Sr2TiHfO6 (I4/m); PBEsol; εs: 57.7 [lab value: SrHf0.5Ti0.5O3 (alloy): static permittivity = 62.8 (epitaxial film, grown at 750 °C)]
Sr4Hf2ZrTiO12 (P4/m); PBEsol; εs: 71.3
SnZn3MgSiO8 (R3m); r2SCAN; εs: 13.2
GaAlB2As4 (P-42m); PBEsol (remark: doubtful); εs: 13.8
AlBi2ScO6 (R3); LDA; εs: 44.7
Na3AuO (Pm-3m); PBEsol (remark: doubtful); εs: 12.2
rock-salt RbH (Fm-3m); PBE; εs: 8.9
InScSi2O7 (C2); LDA; εs: 9.6
MgCaF4 (P4/mmm); PBE; εs: 14.4
BiNbLi2O6 (R-3); PBEsol; εs: 39.0
Sn2Si3GeN8 (Pm); r2SCAN; εs: 10.2
Zn2CdMgS4 (P3m1); PBEsol; εs: 8.7